First-principles data

Q: What does PBEsol+D3(BJ) give for SbP5 (space group P21/m)?
A: The calculated bandgap energy is 0.00 eV.

Task: estimate the DFT (LDA) result for Pt2CoNiAl6 (space group Pm).
Answer: calculated bandgap energy 0.00 eV

Task: estimate the DFT-r2SCAN result for v_Cr^× in V2MoCr (space group P4/mmm) (periodic cell with 32 atoms).
Answer: near-Fermi-level density of states (DOS, window half-width ≈ 0.4 eV) 0.937 states/eV per atom

Q: What does DFT (LDA) give for a slab cut parallel to the (110) plane of MgSbSe2Br (~11 Å thick, indexed on the ordered crystal's axes, outermost Br replaced by I)?
A: The E_vac − E_VBM is 5.94 eV.

Q: What does PBEsol+D3(BJ) give for Cu_Ga^× in CuGaSi2O6 (space group R3) (supercell size: 40 atoms, reference: pure elements) (remark: doubtful: it includes the strain energy of another functional's geometry)?
A: The formation enthalpy is 2.04 eV.

Task: estimate the DFT-HSE06 result for Zn_Ga in GaAl2Sb3 (space group P2) (1 out of 4) (remark: doubtful: it includes the strain energy of another functional's geometry).
Answer: ΔE_sub 0.80 eV

Q: What does rVV10 give for a 2D sheet of Nb5Se2 (space group I4/mmm) (2 ML)?
A: The WF is 4.22 eV.

Task: estimate the PET-OMat-S (machine-learned potential) result for the (10-10) surface of BaPd2Ga (space group P63/mmc) (3.8 Å film).
Answer: surface energy 0.97 J m⁻²

Q: What does DFT-r2SCAN give for a neutral Mo vacancy (5-fold site) in Ta3WMo2N4 (space group P4mm) (40-atom cell, from the pure elements) (remark: doubtful)?
A: The formation enthalpy is 0.85 eV.

Task: estimate the r²SCAN-L result for Rb substituting for K (site 1 of 2) in K3Ta2PbO9 (space group P-3m1) (1 in 6) (remark: doubtful: it includes the strain energy of another functional's geometry).
Answer: ΔE_sub 0.29 eV

Q: What does DFT-PBEsol give for cesium hexafluorobromate (space group R-3m) (remark: doubtful)?
A: The m_h* (harmonic average over directions) is 3.278 m_0.

Task: estimate the optPBE-vdW result for Cd_Rh in CsCl-type RhIn (1 out of 16).
Answer: near-Fermi-level density of states (DOS, window half-width ≈ 0.4 eV) 0.537 states/eV per atom